Calculated properties

r2SCAN run on Al4Te3O3 (space group No. 8) (remark: doubtful) finished: mh* (harmonic average over directions) = 1.329 m_0
r2SCAN+D4 run on C2Cl4N3P (space group No. 63), at 1 GPa finished: mh* (harmonic average over directions) = 1.629 m_0
PBEsol run on ordered YGa2Al0.5In0.5N4 (space group No. 38) finished: mh* (harmonic average over directions) = 2.278 m_0, median optical transition energy = 5.844 eV
PBEsol run on Sr2HfPtO6 (space group No. 12), at 20 GPa (remark: doubtful) finished: mh* (harmonic average over directions) = 3.368 m_0
PBEsol run on Sr2SnO4 (space group P42/ncm), +3.6% biaxial strain in the (001) plane finished: mh* (harmonic average over directions) = 6.034 m_0, strain-induced change in total energy = 18.73 meV atom⁻¹, average in-plane normal stress (+ tensile, − compressive) = 5.485 GPa
PBEsol run on double perovskite Cs2NaYbCl6, +1.2% biaxial strain in the (001) plane (remark: doubtful) finished: mh* (harmonic average over directions) = 1.754 m_0
PBEsol run on ordered Mg0.25Cd0.75Te (space group No. 121), +1.5% biaxial strain in the (110) plane, other dimensions held finished: mh* (harmonic average over directions) = 0.213 m_0, strain-induced change in total energy = 3.752 meV atom⁻¹, average in-plane normal stress (+ tensile, − compressive) = 1.278 GPa
r2SCAN run on Lu2Cu2SrPbS6 (space group No. 38), +1.5% uniaxial strain along [100], other dimensions held (remark: doubtful) finished: mh* (harmonic average over directions) = 1.454 m_0
LDA run on MgNbOsAl (space group No. 216) (remark: doubtful: the gap is so narrow that the bands may be inverted) finished: mh* (harmonic average over directions) = 0.502 m_0
r2SCAN run on MgC2 (space group P42/mnm), +1.5% biaxial strain in the (100) plane finished: mh* (harmonic average over directions) = 1.428 m_0, strain-induced change in total energy = 1.243 meV atom⁻¹, average in-plane normal stress (+ tensile, − compressive) = 1.075 GPa
SG4 run on ZnAl4As4Te (space group No. 160) finished: mh* (harmonic average over directions) = 0.281 m_0
r2SCAN run on Rb3TcO4 (space group No. 121), +1% uniaxial strain along [100] (remark: doubtful) finished: mh* (harmonic average over directions) = 5.664 m_0